Simulation summary

## HfTi2NiPd3As4 (Pm)
r2SCAN results
average volume of hafnium atoms by Bader partitioning: 13.5 Å3
average volume of titanium atoms by Bader partitioning: 10.4 Å3
average volume of nickel atoms by Bader partitioning: 12.9 Å3
average volume of palladium atoms by Bader partitioning: 18.0 Å3
average volume of arsenic atoms by Bader partitioning: 20.2 Å3

## rhombohedral CsIn(CO₃)₂ (R3̄, no. 148)
r2SCAN results
average volume of cesium atoms by Bader partitioning: 36.5 Å3
average volume of indium atoms by Bader partitioning: 11.5 Å3
average volume of carbon atoms by Bader partitioning: 3.3 Å3
average volume of oxygen atoms by Bader partitioning: 15.4 Å3

## orthorhombic SrPd₅Sn₃ (Cmcm, no. 63)
r2SCAN results
average volume of strontium atoms by Bader partitioning: 21.5 Å3
average volume of palladium atoms by Bader partitioning: 20.9 Å3
average volume of tin atoms by Bader partitioning: 21.6 Å3

## tetragonal Rb₂MnCl₂F₄ (I4/mmm, no. 139)
r2SCAN+U results
average volume of rubidium atoms by Bader partitioning: 26.4 Å3
average volume of manganese atoms by Bader partitioning: 6.8 Å3
average volume of chlorine atoms by Bader partitioning: 29.0 Å3
average volume of fluorine atoms by Bader partitioning: 15.6 Å3

## Cs3ThPu2Se6 (C2/m)
r2SCAN+rVV10 results
average volume of cesium atoms by Bader partitioning: 38.2 Å3
average volume of thorium atoms by Bader partitioning: 22.6 Å3
average volume of plutonium atoms by Bader partitioning: 23.1 Å3
average volume of selenium atoms by Bader partitioning: 37.8 Å3

## monoclinic NbCo₂B₂ (P2₁/m, no. 11)
r2SCAN results
average volume of niobium atoms by Bader partitioning: 11.8 Å3
average volume of cobalt atoms by Bader partitioning: 10.3 Å3
average volume of boron atoms by Bader partitioning: 7.9 Å3

## hexagonal LaCuAgZn₃ (P6̄m2, no. 187)
r2SCAN results
average volume of lanthanum atoms by Bader partitioning: 22.6 Å3
average volume of copper atoms by Bader partitioning: 15.7 Å3
average volume of silver atoms by Bader partitioning: 19.5 Å3
average volume of zinc atoms by Bader partitioning: 16.8 Å3

## Sr2Pd4CuGa3 (P-4m2)
r2SCAN results
average volume of strontium atoms by Bader partitioning: 18.3 Å3
average volume of palladium atoms by Bader partitioning: 23.0 Å3
average volume of copper atoms by Bader partitioning: 16.0 Å3
average volume of gallium atoms by Bader partitioning: 17.0 Å3